## ZnSbO$_2$I (P2$_1$/m)
DFT (PBEsol) results
incompressibility: 41 GPa

## InGa$_3$Al$_2$N$_6$ (Cm)
PET-OMAD-S (machine-learned potential) results
incompressibility: 175 GPa

## Hf$_4$ZnGa (I422)
PET-MAD-S 1.6 (machine-learned potential) results
incompressibility: 105 GPa

## La$_4$CSeS$_2$ (P2/m)
PET-MAD-S 1.6 (machine-learned potential) results
incompressibility: 71 GPa

## SnHfO$_3$ (R3m)
DFT (PBEsol) results
incompressibility: 129 GPa

## Ti$_3$Ru$_3$BP$_2$ (P$\bar{6}$2m)
DFT (PBEsol) results
incompressibility: 243 GPa

## Nb$_2$PtNi (I4/mmm)
PET-OMat-S (machine-learned potential) results
incompressibility: 201 GPa

## ScNiSn (P6$_3$mc)
PET-OMat-S (machine-learned potential) results
incompressibility: 94 GPa

## SrMg$_2$Si$_2$ (I4/mmm)
DFT (PBEsol) results
incompressibility: 55 GPa

## Sr$_6$ZrO$_8$ (Fm$\bar{3}$m)
DFT (PBEsol) results
incompressibility: 93 GPa

## Y$_4$N$_2$O$_3$ (C2/m)
MACE-MPA-0 (machine-learned potential) results
incompressibility: 109 GPa

## GaNbO$_4$ (gallium niobate) (F$\bar{4}$3m)
MACE-MPA-0 (machine-learned potential) results
incompressibility: 78 GPa

## BaCaAg2P2 (P-3m1)
DFT (PBEsol) results
incompressibility: 64 GPa

## Ta$_2$W$_2$Mo (C2/m)
DFT (PBEsol) results
incompressibility: 268 GPa

## MgGa$_2$Te$_4$ (P$\bar{4}$2m)
DFT (PBEsol) results
incompressibility: 32 GPa

## CaMg$_2$Sb$_2$ (C2/m)
DFT (PBEsol) results
incompressibility: 43 GPa